First-principles data

Calculations on CaZrSiGeO7 (space group P1) with WC yield a me* of 0.59 m0.

Calculations on In4Ga2ScAlO12 (space group P1) with DFT (r2SCAN) yield a me* of 0.27 m0.

Calculations on triclinic BaI4 (space group P-1) with DFT (r2SCAN) (remark: doubtful) yield a me* of 1.85 m0.

With DFT (r2SCAN), we obtain for orthorhombic Y3Sc2InN6 (space group Cmmm) a me* of 0.30 m0.

Calculations on triclinic ordered Cd0.5Mg0.375Zn0.125O (space group P1) with DFT (PBEsol) yield a me* of 0.17 m0.

With DFT (r2SCAN), we obtain for monoclinic Sb2Si2O7 (space group C2/m) a me* of 0.71 m0.

With PBEsol+D3, we obtain for monoclinic BaBiSbO4 (space group C2/m) a me* of 2.03 m0.

With rSCAN, we obtain for BeSiP2 (space group Pmn21) a me* of 0.34 m0.

With DFT-LDA, we obtain for monoclinic KFeGaH6 (space group C2) a me* of 1.20 m0.

With revTPSS, we obtain for monoclinic Cs2SrSn2Se4 (space group C2/m) a me* of 0.35 m0.

With SCAN+rVV10, we obtain for monoclinic Pt3Sn2SeS9 (space group Cm) a me* of 0.75 m0.

With hybrid DFT (HSE06), we obtain for monoclinic BaTa2S6 (space group C2/m) a me* of 0.74 m0.

With PBEsol+D3(BJ), we obtain for LuAlHF5 (space group I4mm) a me* of 2.90 m0.

With r2SCAN+rVV10, we obtain for Sc2In2GaN5 (space group C2/m) (remark: doubtful) a me* of 0.52 m0.

Calculations on rhombohedral SnZrBr6 (space group R-3) with r2SCAN+D3(BJ)-ATM yield a me* of 0.57 m0.

Calculations on Au4SiGeO6 (space group P1) with PBEsol+D3(BJ) yield a me* of 0.73 m0.

With rev-vdW-DF2, we obtain for a 2D form of hexagonal ZrSe2 (space group P6_3mc) (3 layers) (remark: doubtful: the gap is so narrow that the bands may be inverted) a me* of 0.35 m0.

With MS2, we obtain for alpha-SnSe (space group Pnma) a me* of 0.20 m0.

Calculations on orthorhombic YSI (space group Pmmn) with HSE06+D3 (remark: doubtful) yield a me* of 0.69 m0.

Calculations on orthorhombic CdHg6SeS6 (space group Imm2) with hybrid DFT (HSE06) yield a me* of 0.05 m0.

With SCAN, we obtain for monoclinic ordered GaTe0.5S0.5 (space group P2/m) a me* of 0.22 m0.

Calculations on scheelite LuVO4 with DFT (r2SCAN) yield a me* of 2.25 m0.

With hybrid DFT (HSE06), we obtain for monoclinic CsLiCd3O4 (space group Cm) a me* of 0.29 m0.

With WC, we obtain for monoclinic BaSrSH2 (space group C2/m) a me* of 0.70 m0.